At the PET-OMat-S (machine-learned potential) level, the (100) surface of AuSnSb2 (space group Cmmm) (11.8 Å film) shows a surface energy of 0.18 J/m².
According to r2SCAN, a (100) thin film of GeIrLaN (about 10 Å thick (on the ordered crystal's own axes)) has a density of states within about 0.2 eV of the Fermi level of 0.331 states/eV per atom.
According to PBEsol, a neutral Ti monovacancy (VTi) (next to 2 Cu, 8 Ti and 2 Zn) in CuTi6Zn (space group P4/mmm) (32-atom cell, from the pure elements) has a defect formation energy of 1.89 eV.
According to MN12-SX, Al3NP2 (space group P3m1) has a calculated widest gap near the Fermi level of 1.222 eV and a calculated gap between filled and empty levels of 1.222 eV.
According to HSE06, a Cu-on-Ag substitution (CuAg) (next to 2 Ag and 10 Au) in Ag3Au13 (space group Amm2) (1 in 6) (remark: doubtful) has a density of states within about 0.4 eV of the Fermi level of 0.225 states/eV per atom.
According to PBEsol, B4BiK2O12P (space group P-1) (remark: doubtful) has a hole mass (harmonic mean over directions) of 3.318 m_e.
According to MS0, the (100) surface of Li2AcBS4 (space group I-42m) (6.3 Å film) has an ionization potential of 6.21 eV.
At the HSE06+D3(BJ) level, a two-dimensional (2D) nanosheet of Hf3S8Sn (space group P2/m) (1 layer) shows an electron affinity of 5.39 eV.